Calculated properties

Hf4ReRh2Ir (P4/mmm)
functional: r²SCAN
density: 15.64 g/cm³
cohesive energy: 7.24 eV/atom
states at Fermi level: 0.514 per eV per atom

triclinic Cu2Hg2Cd2In2SnS9 (No. 1)
functional: r2SCAN+rVV10
density: 5.46 g/cm³
energy above competing phases: 52 meV/atom
cohesive energy: 3.25 eV/atom

Ag3Au3In (Imm2)
functional: r²SCAN
density: 13.53 g/cm³
states at Fermi level: 0.275 per eV per atom

tetragonal CsTaAs2 (No. 122)
functional: r²SCAN
density: 5.05 g/cm³
energy above competing phases: 227 meV/atom
cohesive energy: 3.99 eV/atom